Computed values

## amorphous InGaZnO4 generated with a cooling rate of 3 K/ps, In atom (neighbours O at 2.03, 2.04, 2.13, 2.34 and 2.54 Å; nearest metal Zn at 3.28 Å; 2.59 Å from the defect) at an O vacancy (charge +1; the missing O was bonded to 1 In, 1 Ga and 2 Zn; nearest metals Ga at 1.8 Å, Zn at 2.1 Å, Zn at 2.5 Å, In at 2.6 Å and Ga at 3.5 Å)
HSE06 on r²SCAN geometries results
remark: not checked against measurements; a learned potential made the glass; it may ionize in a larger cell; this method's Ga and In couplings were 30 to 70% too small in two measured radicals; the isotropic part lacks core polarization; this form is never the stable one in HSE06
isotropic ¹¹⁵In hyperfine coupling: 92.0 MHz
principal ¹¹⁵In hyperfine value (smallest in size): 90.0 MHz
principal ¹¹⁵In hyperfine value (middle in size): 91.0 MHz
principal ¹¹⁵In hyperfine value (largest in size): 95.0 MHz